Crystal	Symmetry	System	Theory	Remark	Result
ZrWMoN2	Cc	(010) surface, 5.2 Å film	PBEsol+DMFT	-	largest screened d-shell local moment in the paramagnetic phase 0.129 μB; largest instantaneous d-shell moment m_inst 1.745 μB
Hf₂NbAg (110) surface	P4/mmm, No. 123	4.8 Å thick film	PBEsol+DMFT	-	largest screened d-shell local moment in the paramagnetic phase 0.256 μB; largest instantaneous d-shell moment m_inst 1.790 μB; m*/m_band 1.079
V₄C₂PS (112̄0) surface	P6̄m2, No. 187	4.6 Å thick film	PBEsol+DMFT	-	largest screened d-shell local moment in the paramagnetic phase 0.318 μB; largest instantaneous d-shell moment m_inst 1.844 μB; m*/m_band 1.281
V₂TiO₅	Cmcm, No. 63	-	PBEsol+DMFT	-	largest screened d-shell local moment in the paramagnetic phase 1.946 μB; largest instantaneous d-shell moment m_inst 2.156 μB
chromium aluminum carbide (112̄0) surface	R3m, No. 160	4.2 Å thick film	PBEsol+DMFT	-	largest screened d-shell local moment in the paramagnetic phase 1.877 μB; largest instantaneous d-shell moment m_inst 2.595 μB
Ti₄C₃O	Pm3̄m, No. 221	-	PBEsol+DMFT	-	largest screened d-shell local moment in the paramagnetic phase 0.065 μB; largest instantaneous d-shell moment m_inst 1.463 μB; m*/m_band 1.113
W3VS7Se	P3m1	Br substituting for Se, 1 in 4	PBEsol+DMFT	-	largest screened d-shell local moment in the paramagnetic phase 0.488 μB; largest instantaneous d-shell moment m_inst 1.835 μB
TiCoPdGa	F-43m	In substituting for Ga, 1 in 8	PBEsol+DMFT	-	largest screened d-shell local moment in the paramagnetic phase 0.691 μB; largest instantaneous d-shell moment m_inst 1.584 μB
ScNi₂Sb (101̄0) surface	P6₃/mmc, No. 194	10.9 Å thick film	PBEsol+DMFT	-	largest screened d-shell local moment in the paramagnetic phase 0.087 μB; largest instantaneous d-shell moment m_inst 0.976 μB; m*/m_band 1.254
ZrNiInSe₃	Cmcm, No. 63	Co dopant on a Ni site (CoNi), substitution level 1/6	PBEsol+DMFT	-	largest screened d-shell local moment in the paramagnetic phase 1.797 μB; largest instantaneous d-shell moment m_inst 1.985 μB
Cr₉LiSi₁₇	C2, No. 5	-	PBEsol+DMFT	-	largest screened d-shell local moment in the paramagnetic phase 0.335 μB; largest instantaneous d-shell moment m_inst 1.879 μB
Sr₂PtNiO₆	R3̄, No. 148	La dopant on a Sr site (LaSr), substitution level 1/6	PBEsol+DMFT	-	largest screened d-shell local moment in the paramagnetic phase 0.926 μB; largest instantaneous d-shell moment m_inst 1.451 μB
Tb₂Ni₂Sn	P4/mbm, No. 127	-	PBEsol+DMFT	-	largest screened d-shell local moment in the paramagnetic phase 0.037 μB; largest instantaneous d-shell moment m_inst 0.994 μB; m*/m_band 1.118
Fe₂PtAu (110) surface	P4/mmm, No. 123	5.7 Å thick film	PBEsol+DMFT	-	largest screened d-shell local moment in the paramagnetic phase 2.876 μB; largest instantaneous d-shell moment m_inst 2.982 μB
CoGa₄Al	I4/mcm, No. 140	Zn dopant on an Al site (ZnAl), substitution level 1/4	PBEsol+DMFT	-	largest screened d-shell local moment in the paramagnetic phase 0.110 μB; largest instantaneous d-shell moment m_inst 1.350 μB
MnNi14Sn	P4/mmm	-	PBEsol+DMFT	-	largest screened d-shell local moment in the paramagnetic phase 3.569 μB; largest instantaneous d-shell moment m_inst 3.731 μB
CrMnO₄	Cmcm, No. 63	In dopant on a Cr site (InCr), substitution level 1/6	PBEsol+DMFT	not the ground state	largest screened d-shell local moment in the paramagnetic phase 4.454 μB; largest instantaneous d-shell moment m_inst 4.521 μB
Mg₁₄MnBi	P6̄m2, No. 187	neutral Mn-on-Mg antisite (MnMg) (next to 1 Bi, 10 Mg and 1 Mn), supercell of 32 atoms	PBEsol+DMFT	-	largest screened d-shell local moment in the paramagnetic phase 3.726 μB; largest instantaneous d-shell moment m_inst 3.801 μB
CoPtNi₆	P6̄m2, No. 187	-	PBEsol+DMFT	-	largest screened d-shell local moment in the paramagnetic phase 1.521 μB; largest instantaneous d-shell moment m_inst 1.853 μB
HfCrAlC	P6̄m2, No. 187	Pb dopant on an Al site (PbAl) (next to 6 Al and 6 Cr), substitution level 1/8	PBEsol+DMFT	-	largest screened d-shell local moment in the paramagnetic phase 1.157 μB; largest instantaneous d-shell moment m_inst 2.252 μB
AgTlRhF₆	P312, No. 149	neutral interstitial Tl (Tlᵢ), supercell of 27 atoms	PBEsol+DMFT	-	largest screened d-shell local moment in the paramagnetic phase 0.030 μB; largest instantaneous d-shell moment m_inst 0.866 μB
D022 VAl3	I4/mmm	Zr substituting for Al (site 2 of 2), 16.7% Zr	PBEsol+DMFT	-	largest screened d-shell local moment in the paramagnetic phase 0.389 μB; largest instantaneous d-shell moment m_inst 1.951 μB
ZrTiSi₂Te₂	P4mm, No. 99	-	PBEsol+DMFT	-	largest screened d-shell local moment in the paramagnetic phase 0.082 μB; largest instantaneous d-shell moment m_inst 1.616 μB
Cu2MnGaSe4	I-42m	-	PBEsol+DMFT	-	largest screened d-shell local moment in the paramagnetic phase 4.360 μB; largest instantaneous d-shell moment m_inst 4.421 μB
Pt5NiCu4	P4/mmm	-	PBEsol+DMFT	-	largest screened d-shell local moment in the paramagnetic phase 0.438 μB; largest instantaneous d-shell moment m_inst 1.072 μB; m*/m_band 1.247
CaCuPtO₄	Imma, No. 74	neutral missing Pt atom (VPt), supercell of 28 atoms	PBEsol+DMFT	-	largest screened d-shell local moment in the paramagnetic phase 0.227 μB; largest instantaneous d-shell moment m_inst 0.801 μB
RuAlGa	Fdd2, No. 43	-	PBEsol+DMFT	-	largest screened d-shell local moment in the paramagnetic phase 0.009 μB; largest instantaneous d-shell moment m_inst 1.427 μB
CaV₂O₅	Pmmn, No. 59	Ta dopant on a vanadium site (Ta(V)), substitution level 1/8	PBEsol+DMFT	-	largest screened d-shell local moment in the paramagnetic phase 1.411 μB; largest instantaneous d-shell moment m_inst 1.871 μB
inverse Heusler Fe₂CoGe (110) surface	-	4.0 Å thick film	PBEsol+DMFT	-	largest screened d-shell local moment in the paramagnetic phase 2.534 μB; largest instantaneous d-shell moment m_inst 2.755 μB
HNiOF	R3m, No. 160	Bi dopant on a Ni site (BiNi), substitution level 1/7	PBEsol+DMFT	-	largest screened d-shell local moment in the paramagnetic phase 1.918 μB; largest instantaneous d-shell moment m_inst 1.940 μB
iron tetraphosphide	-	film with its surfaces parallel to the (110) planes, slab thickness of about 9 Å	PBEsol+DMFT	-	largest screened d-shell local moment in the paramagnetic phase 0.017 μB; largest instantaneous d-shell moment m_inst 1.555 μB
K2NiBr5	I4mm	neutral K interstitial, 32-atom cell	PBEsol+DMFT	-	largest screened d-shell local moment in the paramagnetic phase 1.363 μB; largest instantaneous d-shell moment m_inst 1.586 μB